We ran bond-order (force field) on zinc telluride (space group #181) (-2.4% biaxial strain in the (11-20) plane) (remark: doubtful: it relaxed to a cell whose proportions differ from the given one's by over 8%) and found that its lowest optical phonon frequency at Γ (imaginary shown as negative) is 22.93 1/cm.
We ran PET-OMat-S (machine-learned potential) on Sn₂CuSrSi (space group #107) and found that its lowest optical phonon frequency at Γ (imaginary shown as negative) is 80.24 1/cm.
We ran r²SCAN on ordered Na₀.₅Li₀.₅BeP (space group #164) (on the lattice of NaLiBe2As2) and found that its lowest optical phonon frequency at Γ (imaginary shown as negative) is 97.35 1/cm, its relative permittivity εr (electronic contribution, averaged over directions) is 7.219 and its polarization-averaged long-wavelength refractive index is 2.687.
When ordered Zr₀.₅Ti₀.₅Te₂ (space group #12) (+2.4% uniaxial strain along [100]) is calculated with r²SCAN+D3(BJ), the lowest optical phonon frequency at Γ (imaginary shown as negative) is 55.72 1/cm.
We ran DFT-LDA on Zn2SeCl2 (space group P-3m1) and found that its lowest optical phonon frequency at Γ (imaginary shown as negative) is 72.28 1/cm.
When Hf₂GeN₄ (space group #122) (+1.2% uniaxial strain along [001]) is calculated with GGA-PBEsol, the lowest optical phonon frequency at Γ (imaginary shown as negative) is 76.95 1/cm, the relative permittivity εr (electronic contribution, averaged over directions) is 7.750, the polarization-averaged long-wavelength refractive index is 2.784 and the Δn (ne − no) is 0.126.
When GaMoNbSc (space group #99) (+0.5% biaxial strain in the (110) plane) is calculated with PET-OMat-S (machine-learned potential), the lowest optical phonon frequency at Γ (imaginary shown as negative) is 119.9 1/cm.
When ordered PbHg₂Se₁.₅S₁.₅ (space group #1) (+1% biaxial strain in the (001) plane) is calculated with r²SCAN, the lowest optical phonon frequency at Γ (imaginary shown as negative) is 15.09 1/cm, the relative permittivity εr (electronic contribution, averaged over directions) is 8.387 and the polarization-averaged long-wavelength refractive index is 2.896.